a substrate-free HfO₂ film 5 cation layers thick, cut parallel to the (101) plane of the tetragonal P42/nmc crystal (orientation given for a 3.6 × 3.6 × 5.2 Å bulk cell, top and bottom each with 2 × (O exchanged for 2 F) per 45 Å²) was studied in one-shot HSE06 on r²SCAN+rVV10 orbitals and geometries (remark: not checked against measurements; it may have no barrier to the lower form; only metastable; the k-mesh can miss a band edge), where its E_vac − E_CBM(bulk) averaged over both faces equals 3.57 eV. a freestanding Hf₀.₅Zr₀.₅O₂ membrane with (011) faces and 8 cation layers, derived from the polar oIII polymorph (Pca2_1) ([001] polar axis, Hf and Zr on alternating atomic planes, H₂O adsorbed on both surfaces at 5 per 37 Å² each) was studied in r²SCAN+rVV10 (remark: not checked against measurements; some molecules are loosely bound and turn easily; sensitive to the arrangement of H; the k-mesh can miss a band edge), where its E_vac − E_CBM(bulk) at the positive polar face equals 0.54 eV and its bulk-based EA of the negatively polarized surface equals 3.30 eV. a vacuum-separated ZrO₂ (011) slab containing 8 cation planes and constructed from the antipolar orthorhombic structure (space group Pbca) (orientation given in the axes of a 10.1 × 5.3 × 5.1 Å cell, both faces clean) was studied in r²SCAN+rVV10 (remark: not checked against measurements; the k-mesh can miss a band edge), where its E_vac − E_CBM(bulk) averaged over both faces equals 2.54 eV.